First-principles data

Formula; Case; Functional; Remark; ⁷¹Ga quadrupolar coupling constant C_Q [MHz]
amorphous InGaZnO4 (cooled at 270 K/ps); "Ga atom (bonded to 4 O; to 5 O without the defect; 2.32 Å from the defect) at an O vacancy (charge +2; the missing O was bonded to 3 In and 1 Ga; nearest metals In at 2.2 Å, In at 2.3 Å, Ga at 2.3 Å, In at 2.7 Å and In at 3.4 Å)"; LAK on r2SCAN geometries; "such values missed their lab check; a learned potential made the glass; the structure isn't a minimum in HSE06"; 23.3